DFT results

| Formula | Space group | System | Theory | Remark | Result |
|---|---|---|---|---|---|
| orthorhombic Zr$_3$Bi$_2$As | Cmcm, orthorhombic | - | PET-OMAD-S (machine-learned potential) | without LO-TO splitting | top zone-centre optical mode 219 1/cm |
| Pt4Cd2InGa | P4/mmm | - | r²SCAN | - | N(E) within ~0.4 eV of E$_F$ 0.306 states/eV per atom |
| Sr3Ir | P6322 | - | MACE-MPA-0 (machine-learned potential) | - | K$_0$ 24 GPa |
| stannite Cu$_2$CdSiTe$_4$ | - | (110) biaxial strain, ε = -2.4% | PBEsol | - | cell volume per atom 26.6 Å^3/atom |
| cubic Pd$_7$Cu | Fm$\bar{3}$m, cubic | - | PBEsol | - | Voigt-Reuss-Hill Poisson ratio ν$_{VRH}$ 0.367; speed of sound (longitudinal, polycrystalline) 4.833 km s⁻¹; v$_t$ (polycrystal) 2.214 km s⁻¹; Debye temperature from elastic constants 306.8 K |
| monoclinic Ag$_3$LaGa$_2$O$_6$ | C2/m, monoclinic | uniaxial strain ε = +2% along [100] | HSE06 | - | a-axis length 5.691 Å; lattice constant b 9.615 Å; unit-cell parameter c 6.486 Å; theoretical density 6.810 g/cc; mean distance to the closest neighbouring atom 2.068 Å; minimum first-shell coordination distance d$_{min}$ of Ag 2.073 Å |
| trigonal HfNbCS | P$\bar{3}$m1, trigonal | - | rev-vdW-DF2 | doubtful: it includes the strain energy of another functional's geometry | relative energy E$_{rel}$ (reference: P$\bar{6}$m2 ordering) 5.580 meV/atom |
| tetragonal MnAu$_{14}$Sn | P4/mmm, tetragonal | - | r2SCAN+rVV10 | - | computed band-gap energy 0.00 eV |
| orthorhombic MgZn$_5$O$_6$ | C222, orthorhombic | (010) biaxial strain, ε = -0.8% | r²SCAN | - | a-axis length 4.520 Å; lattice constant b 13.83 Å; unit-cell parameter c 4.532 Å; theoretical density 5.241 g/cc; mean distance to the closest neighbouring atom 1.967 Å; minimum first-shell coordination distance d$_{min}$ of O 1.958 Å |
| Zr2IrNi3 | R-3m | - | PET-OMat-S (machine-learned potential) | - | K$_0$ 186 GPa |
| orthorhombic Li$_7$Cu | Pmmm, orthorhombic | - | MS-PBEl | - | N(E) within ~0.2 eV of E$_F$ 0.394 states/eV per atom |
| tetragonal Mn$_4$Fe | I4/m, tetragonal | - | MEAM (force field) | doubtful: it relaxed to a cell whose proportions differ from the given one's by over 8% | arithmetic mean of the Voigt and Reuss shear moduli 53.29 GPa; Hill-averaged Young's modulus 142.1 GPa; elastic constant C$_{11}$ 216.8 GPa; elastic constant C$_{12}$ 84.21 GPa; elastic constant C$_{13}$ 125.3 GPa; elastic constant C$_{33}$ 173.6 GPa |
| orthorhombic InBi$_3$Se$_2$Te$_4$ | Imm2, orthorhombic | - | PET-MAD-S 1.6 (machine-learned potential) | - | cell volume per atom 31.3 Å^3/atom |
| hexagonal La$_3$RhZn$_3$Sn$_2$ | P$\bar{6}$2m, hexagonal | - | PET-MAD-S 1.6 (machine-learned potential) | - | arithmetic mean of the Voigt and Reuss shear moduli 31.01 GPa; Hill-averaged Young's modulus 78.42 GPa; elastic constant C$_{11}$ 77.47 GPa; elastic constant C$_{12}$ 32.97 GPa; elastic constant C$_{13}$ 45.20 GPa; elastic constant C$_{33}$ 112.0 GPa |
| tetragonal YHfGe | P4/nmm, tetragonal | - | PBEsol | - | elastic constant C$_{33}$ 184.2 GPa; elastic constant C$_{44}$ 49.70 GPa; Voigt-Reuss-Hill Poisson ratio ν$_{VRH}$ 0.280; speed of sound (longitudinal, polycrystalline) 4.278 km s⁻¹; v$_t$ (polycrystal) 2.365 km s⁻¹; Debye temperature from elastic constants 279.5 K |
| trigonal Cd$_2$PtSSe$_2$ | P$\bar{3}$m1, trigonal | - | r²SCAN | - | ΔH$_f$ -0.43 eV per atom |
| A7 P | - | (0001) biaxial strain, ε = -2% | rev-vdW-DF2 | - | N(E) within ~0.2 eV of E$_F$ 0.176 states/eV per atom; average Fermi velocity 6.926 10⁵ m/s; energy difference ΔE with respect to the unstrained lattice 7.594 meV/atom; mean biaxial stress (tension positive) -3.796 GPa |
| UPt4Cu | F-43m | - | r²SCAN | doubtful: the cells may be in different spin or electronic states, so their differences needn't come from the stated change | N(E) within ~0.2 eV of E$_F$ 0.991 states/eV per atom |
| Pb$_2$SSe | - | two-dimensional crystal | r²SCAN | without LO-TO splitting | top zone-centre optical mode 252 1/cm |
| HfSi6C3Ge4 | Cm | - | PBEsol | - | cell volume per atom 15.0 Å^3/atom |
| monoclinic Sb$_4$As$_2$TeS$_3$ | Cm, monoclinic | uniaxial strain ε = +1.6% along [010] | r2SCAN+D3(BJ) | - | computed direct band gap 0.384 eV |
| perovskite-type CdGeO$_3$ | - | - | MS2 | doubtful: it includes the strain energy of another functional's geometry | ΔH$_f$ -1.50 eV per atom |
| rhombohedral VPbO$_2$ | R$\bar{3}$m, rhombohedral | - | HSE06 | - | N(E) within ~0.2 eV of E$_F$ 0.105 states/eV per atom; DOS spin polarization near E$_F$ 23.25 %; max. atomic spin moment m$_s$ 1.700 Bohr magnetons |
| trigonal AlGeS$_3$ | P$\bar{3}$1m, trigonal | in the InGeS$_3$ lattice | HSE06+D3(BJ) | - | computed direct band gap 2.560 eV |
| Al2OTeCl2 | Pmmn | at 1 GPa | r2SCAN+rVV10 | - | cell volume per atom 19.5 Å^3/atom |
| tetragonal Sc$_3$Ga$_2$N$_5$ | I$\bar{4}$m2, tetragonal | in the In$_3$Ga$_2$N$_5$ lattice | PBEsol | - | computed direct band gap 2.050 eV |
| La2MnRu3As4 | P-4m2 | - | SevenNet-0 (machine-learned potential) | - | lowest optical phonon frequency at Γ (imaginary shown as negative) 35.67 1/cm |
| orthorhombic CCl$_2$F$_3$I | Cmce, orthorhombic | uniaxial ε_[001] = +2.4%, ε$_⊥$ = 0 | rVV10 | - | direction-averaged hole mass m$_h$ (harmonic mean) 1.322 m_0; energy difference ΔE with respect to the unstrained lattice 0.704 meV/atom; σ (uniaxial, tension positive) 0.452 GPa |
| rhombohedral ZnAlNSe | R3m, rhombohedral | - | PBEsol+U | - | cell volume per atom 15.3 Å^3/atom |
| monoclinic TiPt$_2$S$_2$Se$_4$ | Cm, monoclinic | in the ZrPt$_2$S$_2$Se$_4$ lattice | M06-SX | - | computed band-gap energy 1.36 eV |
| LaYSbBi | R3m | -1% uniaxial strain along [11-20] | HISS+SOC | - | N(E) within ~0.2 eV of E$_F$ 0.106 states/eV per atom |
| tetragonal Sn$_5$SSe$_3$Te | I4mm, tetragonal | - | mBEEF | doubtful: the gap is so narrow that the bands may be inverted | electron effective mass m* 0.19 m_0 |